regular Si-Si bond near the SiO₂/strained-Si₀.₅Ge₀.₅(001) interface (lattice-matched in plane to Si), 1.6 Å into the Si0.5Ge0.5 from interface 1, total charge 0, reaction: Si-Si + HF → Si-F + H-Si by r2SCAN+rVV10 + transition-state theory with a kT/h prefactor (remark: one path at one site in one model; not checked against measurements) → order of magnitude, log10(k/s⁻¹), of the forward rate with zero-point vibrational energy correction at 125 °C -9.1, order of magnitude, log10(k/s⁻¹), of the forward rate with zero-point vibrational energy correction at 400 °C 0.1
•Si≡SiO2 dangling-bond center close to the interface between SiO₂ and (110)-oriented Si₀.₇₅Ge₀.₂₅ biaxially strained to Si, 1.4 Å into the amorphous SiO2 from interface 1, total charge +1, reaction: Si-H + H on an anion → bare Si + H2 by HISS + transition-state theory with a kT/h prefactor (remark: one path at one site in one model; the same calculation in HSE06 missed its lab check) → order of magnitude, log10(k/s⁻¹), of the forward rate with zero-point vibrational energy correction at 125 °C 7.7, order of magnitude, log10(k/s⁻¹), of the forward rate with zero-point vibrational energy correction at 400 °C 10.1, log10 of the backward rate constant in s⁻¹, including ZPE correction, at 125 °C 8.0, log10 of the backward rate constant in s⁻¹, including ZPE correction, at 400 °C 10.2
Si(001)/SiO₂ system, Si dangling bond (backed by three Si, a model of the Pb1 centre) near the interface, 0.6 Å into the Si from interface 2, total charge 0, reaction: Si• + H2 → Si-H + H by HISS + transition-state theory with a kT/h prefactor (remark: one path at one site in one model; the same calculation in HSE06 missed its lab check) → order of magnitude, log10(k/s⁻¹), of the forward rate with zero-point vibrational energy correction at 125 °C 1.7, order of magnitude, log10(k/s⁻¹), of the forward rate with zero-point vibrational energy correction at 400 °C 6.5
Ge dangling bond (back-bonds to two Ge and one Si) near the interface of SiO₂ on strain-relaxed Si₀.₂₅Ge₀.₇₅(001), 0.5 Å into the Si0.25Ge0.75 from interface 2, total charge 0, reaction: Ge• + H2 → Ge-H + H by r2SCAN + transition-state theory with a kT/h prefactor (remark: one path at one site in one model; the released atom ends up bonded, not free; more than one step, with one saddle converged; the same calculation in HSE06 missed its lab check) → order of magnitude, log10(k/s⁻¹), of the forward rate with zero-point vibrational energy correction at 125 °C -4.3, order of magnitude, log10(k/s⁻¹), of the forward rate with zero-point vibrational energy correction at 400 °C 3.0
defect-free O site near the all-amorphous interface of HfO₂ on In₃GaZn₂O₈, 2.0 Å into the amorphous HfO2 from interface 1, total charge +1, reaction: O-H → H on another O, sought towards the channel's middle by HISS + transition-state theory with a kT/h prefactor (remark: one path at one site in one model; a higher saddle may be missing; more than one step, with one saddle converged; not checked against measurements) → order of magnitude, log10(k/s⁻¹), of the forward rate with zero-point vibrational energy correction at 125 °C -2.1, order of magnitude, log10(k/s⁻¹), of the forward rate with zero-point vibrational energy correction at 400 °C 4.3
Si dangling bond back-bonded to two Si and one O near the interface of the HfO₂/SiO₂/Si(001) stack, 0.5 Å into the Si from interface 4, the lower (001) face of Si against SiO2, total charge 0, reaction: Si• + H2 → Si-H + H by HSE06 + transition-state theory with a kT/h prefactor (remark: one path at one site in one model; the released atom ends up bonded, not free; this method missed its lab check) → order of magnitude, log10(k/s⁻¹), of the forward rate with zero-point vibrational energy correction at 125 °C 1.9, order of magnitude, log10(k/s⁻¹), of the forward rate with zero-point vibrational energy correction at 400 °C 6.6
oxygen vacancy (V_O) close to the interface between amorphous HfO₂ and amorphous InGaZnO₄, 2.6 Å into the amorphous InGaZnO4 from interface 2, total charge +1, reaction: H in the O vacancy → the vacancy + H on a nearby anion by HISS + transition-state theory with a kT/h prefactor (remark: one path at one site in one model; not checked against measurements) → order of magnitude, log10(k/s⁻¹), of the forward rate with zero-point vibrational energy correction at 125 °C -11.0, order of magnitude, log10(k/s⁻¹), of the forward rate with zero-point vibrational energy correction at 400 °C -1.0, log10 of the backward rate constant in s⁻¹, including ZPE correction, at 125 °C -5.6, log10 of the backward rate constant in s⁻¹, including ZPE correction, at 400 °C 2.2
regular Si-N bond near the interface of Si3N4 on the polar faces of GaN, 1.1 Å into the amorphous Si3N4 from interface 2, the N face, (000-1), of GaN against Si3N4, total charge 0, reaction: Si-N + H2O → Si-OH + H-N by HISS + transition-state theory with a kT/h prefactor (remark: one path at one site in one model; the bonds that change differ from those named; an end point may not be fully relaxed; may include a change elsewhere in the stack; a higher saddle may be missing; more than one step, with one saddle converged; not checked against measurements) → order of magnitude, log10(k/s⁻¹), of the forward rate with zero-point vibrational energy correction at 125 °C -7.4, order of magnitude, log10(k/s⁻¹), of the forward rate with zero-point vibrational energy correction at 400 °C 1.1
C dangling bond (backed by three C) near the interface of SiO2 on diamond(111), 0.7 Å into the diamond from interface 1, total charge 0, reaction: C• + H2 → C-H + H by r2SCAN + transition-state theory with a kT/h prefactor (remark: one path at one site in one model; not checked against measurements) → order of magnitude, log10(k/s⁻¹), of the forward rate with zero-point vibrational energy correction at 125 °C 5.8, order of magnitude, log10(k/s⁻¹), of the forward rate with zero-point vibrational energy correction at 400 °C 8.9, log10 of the backward rate constant in s⁻¹, including ZPE correction, at 125 °C 7.8, log10 of the backward rate constant in s⁻¹, including ZPE correction, at 400 °C 10.1
an O vacancy near the interface of amorphous SiO2 on amorphous InGaZnO4 (model 2), 6.4 Å into the amorphous InGaZnO4 from interface 2, total charge +2, reaction: H in the O vacancy + H on a nearby anion → the vacancy + H2 by HISS + transition-state theory with a kT/h prefactor (remark: one path at one site in one model; not checked against measurements) → order of magnitude, log10(k/s⁻¹), of the forward rate with zero-point vibrational energy correction at 125 °C -2.9, order of magnitude, log10(k/s⁻¹), of the forward rate with zero-point vibrational energy correction at 400 °C 3.8, log10 of the backward rate constant in s⁻¹, including ZPE correction, at 125 °C 6.9, log10 of the backward rate constant in s⁻¹, including ZPE correction, at 400 °C 9.6
regular In-O bonding site near the all-amorphous interface of HfO₂ on In₂O₃, 0.5 Å into the amorphous In2O3 from interface 1, total charge 0, reaction: among the atoms of In-O + H2, a step that breaks In-O, In-O, In-O, In-O, In-O, In-O and H-H and forms In-O, In-O, In-O, In-H, In-H, In-O, In-O, In-O and O-H by r2SCAN+rVV10 + transition-state theory with a kT/h prefactor (remark: one path at one site in one model; a more direct path may be much lower; not checked against measurements) → order of magnitude, log10(k/s⁻¹), of the forward rate with zero-point vibrational energy correction at 125 °C 2.7, order of magnitude, log10(k/s⁻¹), of the forward rate with zero-point vibrational energy correction at 400 °C 7.1, log10 of the backward rate constant in s⁻¹, including ZPE correction, at 125 °C -5.1, log10 of the backward rate constant in s⁻¹, including ZPE correction, at 400 °C 2.5
a regular Ga-O bond near the interface of amorphous HfO2 on amorphous InGaZn4O7, 2.1 Å into the amorphous InGaZn4O7 from interface 1, total charge 0, reaction: Ga-O + H2 → Ga-H + H-O by r2SCAN + transition-state theory with a kT/h prefactor (remark: one path at one site in one model; not checked against measurements) → order of magnitude, log10(k/s⁻¹), of the forward rate with zero-point vibrational energy correction at 125 °C 10.5, order of magnitude, log10(k/s⁻¹), of the forward rate with zero-point vibrational energy correction at 400 °C 11.7
regular O atom near the interface of amorphous SiO2 on β-Ga2O3(-201), 1.2 Å into the β-Ga2O3 from interface 2, total charge +1, reaction: O-H → H on another O, sought towards the channel's middle by HISS + transition-state theory with a kT/h prefactor (remark: one path at one site in one model; not checked against measurements) → order of magnitude, log10(k/s⁻¹), of the forward rate with zero-point vibrational energy correction at 125 °C 2.8, order of magnitude, log10(k/s⁻¹), of the forward rate with zero-point vibrational energy correction at 400 °C 7.2, log10 of the backward rate constant in s⁻¹, including ZPE correction, at 125 °C -1.0, log10 of the backward rate constant in s⁻¹, including ZPE correction, at 400 °C 4.9
O vacancy near the interface of Hf₀.₅Zr₀.₅O₂ on SiO₂ on Si(001), 0.1 Å into the amorphous Hf0.5Zr0.5O2 from interface 2, the first interface of SiO2 with Hf0.5Zr0.5O2, total charge +1, reaction: H in the O vacancy → the vacancy + H on a nearby anion by HISS + transition-state theory with a kT/h prefactor (remark: one path at one site in one model; not checked against measurements) → order of magnitude, log10(k/s⁻¹), of the forward rate with zero-point vibrational energy correction at 125 °C -12.3, order of magnitude, log10(k/s⁻¹), of the forward rate with zero-point vibrational energy correction at 400 °C -1.8
O vacancy near the interface of amorphous Al₂O₃ on bixbyite In₂O₃(001), 7.3 Å into the bixbyite In2O3 from interface 1, total charge +1, reaction: H in the O vacancy → the vacancy + H on a nearby anion by HISS + transition-state theory with a kT/h prefactor (remark: one path at one site in one model; not checked against measurements) → order of magnitude, log10(k/s⁻¹), of the forward rate with zero-point vibrational energy correction at 125 °C -11.3, order of magnitude, log10(k/s⁻¹), of the forward rate with zero-point vibrational energy correction at 400 °C -1.2, log10 of the backward rate constant in s⁻¹, including ZPE correction, at 125 °C 5.2, log10 of the backward rate constant in s⁻¹, including ZPE correction, at 400 °C 8.6
regular Al-O bonding site near the all-amorphous interface of Al₂O₃ on InGa₃Zn₂O₈, 0.1 Å into the amorphous InGa3Zn2O8 from interface 1, total charge 0, reaction: among the atoms of Al-O + H2, a step that breaks In-O and H-H and forms In-H, Zn-O and O-H by r2SCAN + transition-state theory with a kT/h prefactor (remark: one path at one site in one model; a more direct path may be much lower; not checked against measurements) → order of magnitude, log10(k/s⁻¹), of the forward rate with zero-point vibrational energy correction at 125 °C 2.2, order of magnitude, log10(k/s⁻¹), of the forward rate with zero-point vibrational energy correction at 400 °C 6.8